Simulation summary

PBEsol at r2SCAN's lattice run on zinc-blende InP in F-43m, Li on In's site, charge -2, Td symmetry finished: mean Li–P distance over 4 neighbors of the defect Li atom in a 64-site cell with one k-point = 2.442 Å
RPBE//rev-vdW-DF2 run on Cl2(a) → 2 Cl(a) step on a NiSi2(111) slab with Si termination (remark: no saddle, as the path falls straight to the products; a reactant or product has no intact minimum) finished: energy of the highest point on the proposed path relative to the gas-phase reactant = 0.12 eV
DFT-PBEsol run on polar orthorhombic (Pca21) Hf0.5Zr0.5O2 with Sc on 9.38% of the cation sites and V on 9.38% of the cation sites, stress-free, one quasi-random Hf13Zr13Sc3V3O64 cell, uniform polarization reversal through the tetragonal structure (remark: the same calculation in r2SCAN+rVV10 missed its lab check; real films switch at far lower fields) finished: intrinsic coercive field for forward switching, from the steepest slope of the energy path = 31.2 MV/cm, Ec (intrinsic, max. path slope, backward) = 33.9 MV/cm
DFT-PBEsol run on pristine Au(111), band of the symmetric Si-C stretch of CH3 bonded to Si (one mode per cell) at the reacting site after the step SiMe3(NMe2) → SiMe3* + NMe2*, supercell cross-section 1.2 nm² (remark: the real surface's full reconstruction is left out; the product may have lower forms) finished: mean bond length ⟨r⟩ of the stretching bonds = 1.877 Å
PBEsol ΔSCF on r2SCAN+rVV10 geometries run on am-HfO2 with a surface F concentration of 6.7 at./nm², C atom (bonded to 3 H and C) of intact adsorbed EtSH, surface coverage 0.84 nm⁻² (remark: its lab check passed, but had no case like this; one small patch, and a learned potential made the glass; the surface is metastable, as it has a lower form) finished: EB(C 1s) (adsorbate-free surface E_vac = 0, calibrated to one experimental line) = 290.58 eV
rev-vdW-DF2 run on adsorbed COOH on Rh(100) finished: d_min(O–Rh), adsorbate O to surface Rh = 2.16 Å, d_min(C–Rh), adsorbate C to surface Rh = 2.09 Å, longest intra-adsorbate O-C bond length = 1.35 Å, oxygen–hydrogen bond length in the adsorbate = 0.98 Å
rev-vdW-DF2//r2SCAN+rVV10 run on Ge(111):H (one H per top Ge atom) after 0.8 nm⁻² of the H is displaced by Br, reaction H(surface) + 1/2 Br2(g) → Br(surface) + 1/2 H2(g), 1.25 nm^2 surface supercell (remark: r2SCAN+rVV10 missed its lab check on metals) finished: integral reaction energy at this coverage, averaged from zero coverage = -1.40 eV
r2SCAN-D4/SMD//B3LYP-D4 with 12 explicit outer waters run on half-reaction [Sn(C6H6O7)(OH)2(H2O)2](aq) + 2 e⁻ ⇌ [Sn(C6H4O7)(H2O)]²⁻(aq) + 3 H2O, ligand, in any protonation state: citrate (remark: the method's mean absolute error on like measurements is 0.30 V) finished: standard half-cell reduction potential versus SHE = -0.05 V
DFT-r2SCAN run on Mg at the coincidence interface of Rh(111) with Si-terminated 3C-SiC(111), one solute atom per 0.75 nm², matched at 4:3 surface cells, rotated by 30°, SiC strained by 0.7% and 0.7% (remark: not checked against measurements; an idealized interface, with no sites tried inside the SiC; the conductor would break within itself first; includes a transfer of charge that parted faces wouldn't have) finished: free-surface segregation energy, solute on the SiC fracture surface, referenced to a substitutional site in bulk rhodium (negative if bound) = -0.06 eV
r2SCAN+rVV10//rev-vdW-DF2 run on reaction Ni(acac)2(g) + SiCl4(g) + 5 H2(g) → NiSi(s) + 2 CH2CHCHCCH2(g) + 4 HCl(g) + 4 H2O(g), acac: acetylacetonate (remark: this method missed its lab check, putting depositions too far uphill) finished: electronic energy of reaction = 5.78 eV, ΔrG at 200 °C, pi = 1 bar for every gas = 3.04 eV, ΔrG at 300 °C, pi = 1 bar for every gas = 2.43 eV, ΔrG at 400 °C, pi = 1 bar for every gas = 1.83 eV
r2SCAN+rVV10 run on fluorinated rutile SnO2(110) surface with F coverage of 9.3 nm⁻², reaction Sn(Me2amd)* + F* + H(Me2amd)(g) → Sn(Me2amd)2* + HF(g) (Me2amd = N,N'-dimethylacetamidinate) at a top Sn atom (originally bonded to 5 O and 1 F), 1.29 nm^2 surface supercell (remark: not checked against measurements; a state may be metastable; sensitive to the slab's thickness) finished: reaction energy of ligand uptake = 0.66 eV
r2SCAN+rVV10 run on cubic rocksalt (B1) Al0.75Sc0.25N with calcium and hafnium substituting 8.33% and 8.33% of the cations, respectively, fully relaxed Al28Sc12Hf4Ca4N48 supercell, one special quasi-random structure (remark: not checked against measurements) finished: a-axis lattice parameter = 4.299 Å
DD-r2SCAN run on BN in F-43m, Si on B's site, net spin 0 μB at charge +1 and 1 μB at charge 0 (remark: one charge is never the lowest (negative U)) finished: (+/0) defect level above the top of the valence band = 6.34 eV, (+/0) defect level below the bottom of the conduction band = 0.34 eV; vs experiment: BN (cubic, F-43m): defect level below the conduction band = 0.24 eV (for Si, donor, activation energy)
r2SCAN + T-matrix and Boltzmann transport run on zinc blende InAs, Mo-on-In substitution, 1 × 10^20 defects per cm^3, each with charge +1 and 2 unpaired electrons, no phonon scattering by free carriers (remark: this method missed its lab check on dopants that give free carriers; the defect's scattering is probably a little low; leaves out scattering by the defect's spin or reorientation; the host's gap nearly or wholly closes in this functional) finished: relative lowering of the 300 K lattice thermal conductivity = 23 %, increase in thermal resistivity at 300 K = 13 m K/kW
DFT-PBEsol run on Q³ α-cristobalite SiO2(101) surface (4.9 SiOH nm⁻²), band of the Si-O stretch of OH bonded to Si (mixed with the motion of the slab's own bonds; bend of OH bonded to Si; the higher in wavenumber of 2 such; 2 modes per cell) at the reacting site before the step O-MoCl4* + BEt3 → O-MoEtCl3* + BEt2Cl (earlier: MoCl5 binds at O-H and loses Cl as HCl), supercell cross-section 1.6 nm² finished: mean bond length ⟨r⟩ of the stretching bonds = 1.633 Å
r2SCAN+rVV10 run on P21/c monoclinic phase of Hf0.75Zr0.25O2 with Mg dopants at 6.25% of cation sites and charge-neutralizing O vacancies at 3.12% of sites, fully relaxed Hf23Zr7Mg2O62 supercell, one special quasi-random structure (remark: not checked against measurements) finished: total energy relative to the ferroelectric orthorhombic phase (Pca21) = -44.8 meV per formula unit